Computed values

Q: What does MACE-MPA-0 (machine-learned potential) give for a V$_{\mathrm{Ga}}$[0] center in GaAlNAs (R3m, rhombohedral) (28-atom supercell, elemental reference states)?
A: The formation enthalpy is 1.60 eV.

Task: estimate the LDA result for a neutral Se vacancy in In2SeS (R3m) (28-atom cell, from the pure elements) (remark: doubtful: it includes the strain energy of another functional's geometry).
Answer: formation enthalpy 2.19 eV

Task: estimate the PBEsol result for a V$_{\mathrm{O}}$[0] center (next to 3 Ga and 1 Mg) in inverse spinel magnesium gallium oxide (Imma, orthorhombic) (28-atom supercell, elemental reference states).
Answer: formation enthalpy 5.02 eV

Q: What does vdW-DF-cx give for a V$_{\mathrm{Mo}}$[0] center in NbMoS$_2$Se$_2$ (P-6m2, hexagonal) (24-atom supercell, elemental reference states) (remark: doubtful: it includes the strain energy of another functional's geometry)?
A: The formation enthalpy is 5.13 eV.